Simulation summary

At the WC level, BiPd [P2_1/c] shows a DOS within ~0.4 eV of EF of 0.470 states/eV per atom.
At the PET-OMat-S (machine-learned potential) level, Co2NiSi6 [I4/mmm] (remark: without LO-TO splitting) shows a highest Γ-point phonon frequency of 386 cm^-1.
At the rev-vdW-DF2 level, Hf2SSeTe2 [P3m1] shows a DOS within ~0.2 eV of EF of 0.199 states/eV per atom.
At the WC level, Pb5C3Ge2 [R3m] (at 2.5 GPa) shows a DOS within ~0.2 eV of EF of 0.291 states/eV per atom.